Calculated properties

amorphous SiO₂ with a methylated surface, used as a model of SiOCH, having 2.8 Si-CH₃ and 1.4 OH per square nanometer, BCl3 adsorbed, 1.45 nm² periodic slab model by rev-vdW-DF2//r2SCAN+rVV10 (remark: not checked against measurements; one patch of a glass that a learned potential made; the slab may have a lower form) → molecular adsorption energy (negative if bound) -0.32 eV